First-principles data

amorphous InGaZnO4 with 6.9 OH per nm², reaction O-H* + AlMe3 → O-AlMe2* + CH4 (first ligand exchange), 1.16 nm² cell by transition-state theory on rev-vdW-DF2//r2SCAN+rVV10 (remark: r2SCAN+rVV10 missed its lab check on barriers; one patch of a glass that a learned potential made) => log₁₀ of the first-order rate constant for reaction from the adsorbed state, in s⁻¹, at 100 °C 8.6, log₁₀ of the first-order rate constant for reaction from the adsorbed state, in s⁻¹, at 200 °C 9.4, log₁₀ of the first-order rate constant for reaction from the adsorbed state, in s⁻¹, at 300 °C 10.0, log₁₀ of the first-order rate constant for reaction from the adsorbed state, in s⁻¹, at 400 °C 10.3
clean monoclinic HfO$_{2}$($\bar{1}$11) surface, ligand transfer O* + SOCl2 → O-SOCl* + Cl*, which hands Cl to a top Hf atom (originally bonded to 6 O), 1.31 nm^2 surface supercell by transition-state theory on HSE06-D3(BJ)//r2SCAN+rVV10 (remark: not checked against measurements; a higher saddle may lie on the way; the ligand ends on another atom; the saddle covers only a later part of the step) => log10 of the first-order rate constant in s⁻¹ for reaction of the adsorbed reactant at 150 °C 11.3, log10 of the first-order rate constant in s⁻¹ for reaction of the adsorbed reactant at 250 °C 11.5, log10 of the first-order rate constant in s⁻¹ for reaction of the adsorbed reactant at 350 °C 11.7
hydrogen-terminated Si(001)-2×1 surface, reaction SiCl2(g) + H* → SiHCl2* (insertion in a surface bond) at a surface Ge atom next to Si, periodic surface cell, 2.36 nm² by transition-state theory on r2SCAN+rVV10 (remark: not checked against measurements) => log₁₀ of the first-order rate constant for reaction from the adsorbed state, in s⁻¹, at 800 °C 9.9, log₁₀ of the first-order rate constant for reaction from the adsorbed state, in s⁻¹, at 1000 °C 10.3
otherwise H-covered 2×1 Si(001) under an in-plane strain of −3.0%, reaction Cl* + H* → HCl(g) (recombinative desorption; both atoms leave one Si atom) with both atoms from the first of two neighbouring top atoms that aren't dimerised (SiH-Cl and SiH-H), periodic surface cell, 2.22 nm² by transition-state theory on HSE06-D3(BJ)//r2SCAN+rVV10 (remark: r2SCAN+rVV10 missed its lab check on barriers) => log k (base 10, s⁻¹), 400 °C -5.1, log k (base 10, s⁻¹), 600 °C -0.7, log k (base 10, s⁻¹), 800 °C 2.0, log k (base 10, s⁻¹), 1000 °C 3.9
clean AlN(10-10), reaction Ga (adatom) + Al (top layer) → Ga (top layer) + Al (adatom) (an adatom's exchange into the top layer), 1.23 nm² cell by transition-state theory on HSE06-D3(BJ)//r2SCAN+rVV10 (remark: not checked against measurements) => log k (base 10, s⁻¹), 1100 °C 3.2, log k (base 10, s⁻¹), 1350 °C 4.7, log k (base 10, s⁻¹), 1600 °C 5.7
β-Si3N4(0001) with 6.0 NH2 and 6.0 NH per nm², reaction N-H* + Hf(MeCp)2Me(OMe) → N-Hf(MeCp)2(OMe)* + CH4 (first ligand exchange), 1.50 nm² cell by transition-state theory on rev-vdW-DF2//r2SCAN+rVV10 (remark: r2SCAN+rVV10 missed its lab check on barriers) => log₁₀ of the first-order rate constant for reaction from the adsorbed state, in s⁻¹, at 100 °C -7.4, log₁₀ of the first-order rate constant for reaction from the adsorbed state, in s⁻¹, at 200 °C -3.2, log₁₀ of the first-order rate constant for reaction from the adsorbed state, in s⁻¹, at 300 °C -0.5, log₁₀ of the first-order rate constant for reaction from the adsorbed state, in s⁻¹, at 400 °C 1.4
2×1-reconstructed Ge(001), otherwise H-terminated, reaction SiH3* → SiH* + H2(g) (elimination from an adsorbed fragment; the group's H leaves with one of its own H atoms) at the two atoms of one dimer (Ge-SiH3 and Ge-H), periodic surface cell, 2.56 nm² by transition-state theory on ωB97M-V//r2SCAN+rVV10 (remark: not checked against measurements) => log k (base 10, s⁻¹), 300 °C -5.9, log k (base 10, s⁻¹), 400 °C -3.0, log k (base 10, s⁻¹), 500 °C -0.9
α-cristobalite SiO$_{2}$(101) slab terminated by 4.9 single Si–OH groups per nm² of surface, etch step (*O)3Si(NH2) + HF(g) + H2O(g) → (*O)3SiF + H2O(g) + NH3(g) (HF replacing NH2, with H2O as the proton's relay), supercell cross-section 1.63 nm² by transition-state theory on HSE06-D3(BJ)//r2SCAN+rVV10 (remark: r2SCAN+rVV10 missed its lab check on barriers; the products lie above the transition state) => base-10 logarithm of the first-order rate constant in s⁻¹ for reaction of the adsorbed reactant at 25 °C 0.6, base-10 logarithm of the first-order rate constant in s⁻¹ for reaction of the adsorbed reactant at 250 °C 5.1, base-10 logarithm of the first-order rate constant in s⁻¹ for reaction of the adsorbed reactant at 600 °C 7.4
clean platinum (111) surface, reaction Cl* + SiMe3* → SiMe3Cl (ligand's removal by a reducing agent's fragment; following SiMe3Cl → SiMe3* + Cl*; the grafted Si is bonded to one Pt of the surface), periodic surface cell, 1.07 nm² by transition-state theory on rev-vdW-DF2//r2SCAN+rVV10 (remark: not checked against measurements; its electronic state is in doubt) => log k (base 10, s⁻¹), 100 °C -4.4, log k (base 10, s⁻¹), 200 °C -0.8, log k (base 10, s⁻¹), 300 °C 1.6, log k (base 10, s⁻¹), 400 °C 3.2
Br-covered Ru(0001) (4.0 Br atoms per nm² on the terrace), etch step *RuBr + *Br → RuBr2(g) (the Ru is an adatom, and takes Br from the terrace), 1.01 nm^2 surface supercell by transition-state theory on rev-vdW-DF2//r2SCAN+rVV10 (remark: not checked against measurements; a higher saddle may lie on the way; the products lie above the transition state) => base-10 logarithm of the rate constant over the barrier, in s⁻¹, at 25 °C 4.9, base-10 logarithm of the rate constant over the barrier, in s⁻¹, at 250 °C 8.1, base-10 logarithm of the rate constant over the barrier, in s⁻¹, at 600 °C 9.8
otherwise H-passivated 4H-SiC(11$\bar{2}$0), reaction CH3* → CH2* + H* (decomposition of an adsorbed fragment; the group's H moves to a surface C atom that is bonded to its site) at two bonded surface atoms (Si-CH3 and bare C), periodic surface cell, 1.07 nm² by transition-state theory on rev-vdW-DF2//r2SCAN+rVV10 (remark: r2SCAN+rVV10 missed its lab check on barriers) => log k (base 10, s⁻¹), 1100 °C 6.9, log k (base 10, s⁻¹), 1350 °C 7.9, log k (base 10, s⁻¹), 1600 °C 8.6
AlF$_{3}$ in amorphous form, ligand transfer F* + Hhfac → hfac* + HF, which hands hfac to a top Al atom (originally bonded to 5 F), 1.39 nm^2 surface supercell by transition-state theory on RPBE//r2SCAN+rVV10 (remark: r2SCAN+rVV10 missed its lab check on barriers; a higher saddle may lie on the way; a lower path may exist; one site of one small amorphous model; the barrier may be largely the molecule's release from another site; the products lie above the transition state) => log10 of the first-order rate constant in s⁻¹ for reaction of the adsorbed reactant at 150 °C -5.9, log10 of the first-order rate constant in s⁻¹ for reaction of the adsorbed reactant at 250 °C -2.1, log10 of the first-order rate constant in s⁻¹ for reaction of the adsorbed reactant at 350 °C 0.4
hydroxylated α-Al2O3(0001), with 15.3 bridging OH per nm², reaction O-H* + O-SiH2(NHtBu)* → (O)2SiH2* + tBuNH2 (later ligand exchange; following O-H* + SiH2(NHtBu)2 → O-SiH2(NHtBu)* + tBuNH2; the grafted Si is bonded to one O of the surface), 1.37 nm² cell by transition-state theory on HSE06-D3(BJ)//r2SCAN+rVV10 (remark: r2SCAN+rVV10 missed its lab check on barriers; a higher saddle may lie on the way) => log k (base 10, s⁻¹), 100 °C 2.2, log k (base 10, s⁻¹), 200 °C 4.3, log k (base 10, s⁻¹), 300 °C 5.7, log k (base 10, s⁻¹), 400 °C 6.6
otherwise adsorbate-free In$_{0.25}$Ga$_{0.75}$N(10$\bar{1}$0) surface, reaction CH3* + H* → CH4(g) (recombinative desorption) at two bonded surface atoms (Ga-CH3 and N-H), periodic surface cell, 1.39 nm² by transition-state theory on ωB97M-V//r2SCAN+rVV10 (remark: r2SCAN+rVV10 missed its lab check on barriers; one random arrangement of the alloy) => log k (base 10, s⁻¹), 700 °C 0.2, log k (base 10, s⁻¹), 900 °C 2.4, log k (base 10, s⁻¹), 1100 °C 4.0
clean Si(001)-(2×1) under +1.5% biaxial strain, reaction As (adatom) + Si (top layer) → As (top layer) + Si (adatom) (an adatom's exchange into the top layer), periodic surface cell, 2.44 nm² by transition-state theory on RPBE//r2SCAN+rVV10 (remark: not checked against measurements; a bare dimer is flat rather than buckled in some state; a structure isn't fully relaxed; on this stretched face a flat dimer may be lower; the path was followed in a higher electronic state) => log k (base 10, s⁻¹), 400 °C 3.3, log k (base 10, s⁻¹), 600 °C 5.5, log k (base 10, s⁻¹), 800 °C 6.9, log k (base 10, s⁻¹), 1000 °C 7.9
clean copper (111) surface, reaction MoO2Cl* → MoO2* + Cl* (further dissociation; following MoO2Cl2 → MoO2Cl* + Cl*; the grafted Mo is bonded to three Cu of the surface), periodic surface cell, 0.88 nm² by transition-state theory on RPBE//r2SCAN+rVV10 (remark: not checked against measurements) => log k (base 10, s⁻¹), 100 °C -3.9, log k (base 10, s⁻¹), 200 °C -0.3, log k (base 10, s⁻¹), 300 °C 2.0, log k (base 10, s⁻¹), 400 °C 3.7
Br-covered Rh(111) (1.0 Br atoms per nm² on the terrace), etch step *RhBr + *Br → RhBr2(g) (the Rh is an adatom, and takes Br from the terrace), 0.99 nm^2 surface supercell by transition-state theory on RPBE//r2SCAN+rVV10 (remark: not checked against measurements; its electronic state is in doubt; r2SCAN+rVV10's magnetism here may be an artefact; the products lie above the transition state; the saddle may be that of another motion) => base-10 logarithm of the rate constant over the barrier, in s⁻¹, at 25 °C 9.3, base-10 logarithm of the rate constant over the barrier, in s⁻¹, at 250 °C 10.7, base-10 logarithm of the rate constant over the barrier, in s⁻¹, at 600 °C 11.4
AlN(10$\bar{1}$0) with Al-NH$_{2}$ and N-H surface groups, one on each top Al and N atom, reaction N-AlMe(OiPr)* + H → N-Al(OiPr)(CH2)* + H2 (hydrogen abstraction by a radical; following N-H* + AlMe2(OiPr) → N-AlMe(OiPr)* + CH4; the grafted Al is bonded to one N and one NH2 of the surface), periodic surface cell, 0.93 nm² by transition-state theory on rev-vdW-DF2//r2SCAN+rVV10 (remark: not checked against measurements) => log₁₀ of the first-order rate constant for reaction from the adsorbed state, in s⁻¹, at 100 °C 10.5, log₁₀ of the first-order rate constant for reaction from the adsorbed state, in s⁻¹, at 200 °C 11.1, log₁₀ of the first-order rate constant for reaction from the adsorbed state, in s⁻¹, at 300 °C 11.5, log₁₀ of the first-order rate constant for reaction from the adsorbed state, in s⁻¹, at 400 °C 11.8
Cl-terminated Si(001)-(2×1) under −1.5% in-plane strain, reaction Sn (second layer) + Si (top layer) → Sn (top layer) + Si (second layer) (direct exchange between the top two layers; the two bonded atoms swap places directly, with no adatom or vacancy to help), periodic surface cell, 2.29 nm² by transition-state theory on RPBE//r2SCAN+rVV10 (remark: not checked against measurements) => log k (base 10, s⁻¹), 400 °C -2.9, log k (base 10, s⁻¹), 600 °C 1.1, log k (base 10, s⁻¹), 800 °C 3.6, log k (base 10, s⁻¹), 1000 °C 5.3
clean wurtzite ZnO(10$\bar{1}$0) surface, ligand transfer O* + COF2 → O-COF* + F*, which hands F to a top Zn atom (originally bonded to 3 O), 1.34 nm^2 surface supercell by transition-state theory on RPBE//r2SCAN+rVV10 (remark: not checked against measurements) => log10 of the first-order rate constant in s⁻¹ for reaction of the adsorbed reactant at 150 °C 10.2, log10 of the first-order rate constant in s⁻¹ for reaction of the adsorbed reactant at 250 °C 10.6, log10 of the first-order rate constant in s⁻¹ for reaction of the adsorbed reactant at 350 °C 10.9
clean Si(001)-2×1, with its top layer of Ge, reaction Te (adatom) + Ge (top layer) → Te (top layer) + Ge (adatom) (an adatom's exchange into the top layer), 2.36 nm² cell by transition-state theory on RPBE//r2SCAN+rVV10 (remark: not checked against measurements) => log k (base 10, s⁻¹), 400 °C 6.0, log k (base 10, s⁻¹), 600 °C 7.6, log k (base 10, s⁻¹), 800 °C 8.6, log k (base 10, s⁻¹), 1000 °C 9.2
NiAl(110) with 4.3 Cl per nm² on the terrace, etch step *AlCl + *Cl → AlCl2(g) (the Al is an adatom, and takes Cl from the terrace), 0.92 nm^2 surface supercell by transition-state theory on r2SCAN+rVV10 (remark: not checked against measurements; a higher saddle may lie on the way; the products lie above the transition state) => base-10 logarithm of the rate constant over the barrier, in s⁻¹, at 25 °C 10.3, base-10 logarithm of the rate constant over the barrier, in s⁻¹, at 250 °C 11.2, base-10 logarithm of the rate constant over the barrier, in s⁻¹, at 600 °C 11.8
Al(111) with 3.6 Cl per nm² on its terrace, etch step *AlCl2 + *Cl → AlCl3(g) (the Al is an adatom, and takes Cl from the terrace), 1.10 nm² cell by transition-state theory on RPBE//r2SCAN+rVV10 (remark: not checked against measurements; the products lie above the transition state) => base-10 logarithm of the rate constant over the barrier, in s⁻¹, at 25 °C 11.2, base-10 logarithm of the rate constant over the barrier, in s⁻¹, at 250 °C 11.8, base-10 logarithm of the rate constant over the barrier, in s⁻¹, at 600 °C 12.1
otherwise clean GaP(001) with the (2×4) mixed-dimer reconstruction, reaction C2H5* → H* + C2H4(g) (β-hydride elimination; the group's β H atom goes to a surface P atom that is bonded to its site) at the two atoms of one dimer (Ga-C2H5 and bare P), periodic surface cell, 2.36 nm² by transition-state theory on rev-vdW-DF2//r2SCAN+rVV10 (remark: not checked against measurements) => log k (base 10, s⁻¹), 400 °C 5.8, log k (base 10, s⁻¹), 550 °C 7.1, log k (base 10, s⁻¹), 700 °C 8.0